r2SCAN gives LiCaFeN2 (space group P21/c) a mass density of 3.79 g/cm3, an energy above the convex hull of competing phases of -43 meV/atom and a cohesive energy (E_coh) of 4.33 eV per atom.